Computed values

cubic Fr$_{2}$CdFe(CN)$_{6}$ (space group #225) by r2SCAN shifted to the HSE06 gap -> refractive index at long wavelengths 1.75, electronic permittivity 3.08, refractive index at 589 nm 1.78, Abbe number 37, onset of direct absorption at 1 per μm 5.69 eV, computed onset above band gap 0.23 eV
monoclinic MgVBr$_{4}$ (space group #10) by r2SCAN+U+rVV10 shifted to the HSE06 gap -> refractive index at long wavelengths 1.88, electronic permittivity 3.55, refractive index at 589 nm 1.92, birefringence at long wavelengths 0.044, birefringence at 589 nm 0.050, Abbe number 37
TlAg3ZrSe4 (space group P-43m) by r2SCAN+rVV10 shifted to the HSE06 gap -> refractive index at long wavelengths 2.50, electronic permittivity 6.27, refractive index at 589 nm 2.72, Abbe number 8.7, onset of direct absorption at 1 per μm 3.16 eV, computed onset above band gap 0.59 eV
Fr₂RuF₆ (space group P3̄m1, No. 164) by r2SCAN shifted to the HSE06 gap -> refractive index at long wavelengths 1.62, electronic permittivity 2.62, refractive index at 589 nm 1.64, birefringence at long wavelengths 0.024, birefringence at 589 nm 0.033, onset of direct absorption at 1 per μm 2.53 eV
VO2(IO3) (space group Cc) by r2SCAN+rVV10 shifted to the HSE06 gap -> refractive index at long wavelengths 2.25, electronic permittivity 5.06, refractive index at 589 nm 2.36, birefringence at long wavelengths 0.317, birefringence at 589 nm 0.375, Abbe number 15
triclinic C$_{12}$H$_{19}$NNiSi (space group #2) by r2SCAN+rVV10 shifted to the HSE06 gap -> refractive index at long wavelengths 1.77, electronic permittivity 3.13, refractive index at 589 nm 1.82, birefringence at long wavelengths 0.220, birefringence at 589 nm 0.269, Abbe number 21
triclinic La$_{3}$CI$_{5}$ (space group #2) by r2SCAN+rVV10 shifted to the HSE06 gap -> refractive index at long wavelengths 2.78, electronic permittivity 7.74, refractive index at 589 nm 2.49, birefringence at long wavelengths 0.213, birefringence at 589 nm 0.829, onset of direct absorption at 1 per μm 0.69 eV
rhombohedral Ac$_{6}$TcO$_{12}$ (space group #148) by r2SCAN shifted to the HSE06 gap -> refractive index at long wavelengths 2.14, electronic permittivity 4.57, refractive index at 589 nm 2.19, birefringence at long wavelengths 0.071, birefringence at 589 nm 0.065, onset of direct absorption at 1 per μm 1.63 eV
orthorhombic Ba$_{2}$InGaO$_{5}$ (space group #36) by r2SCAN shifted to the HSE06 gap -> refractive index at long wavelengths 1.92, electronic permittivity 3.69, refractive index at 589 nm 1.96, birefringence at long wavelengths 0.050, birefringence at 589 nm 0.051, Abbe number 32
Eu2AlH7 (space group C2/c) by r2SCAN shifted to the HSE06 gap -> refractive index at long wavelengths 2.36, electronic permittivity 5.55, refractive index at 589 nm 3.06, birefringence at long wavelengths 0.108, birefringence at 589 nm 0.536, onset of direct absorption at 1 per μm 2.08 eV
triclinic C$_{24}$H$_{24}$B$_{2}$O$_{6}$ (space group #2) by r2SCAN+rVV10 shifted to the HSE06 gap -> refractive index at long wavelengths 1.79, electronic permittivity 3.20, refractive index at 589 nm 1.85, birefringence at long wavelengths 0.488, birefringence at 589 nm 0.581, Abbe number 16
monoclinic Rb$_{3}$NdTm$_{2}$O$_{6}$ (space group #12) by r2SCAN shifted to the HSE06 gap -> refractive index at long wavelengths 1.83, electronic permittivity 3.36, refractive index at 589 nm 1.86, birefringence at long wavelengths 0.065, birefringence at 589 nm 0.070, Abbe number 41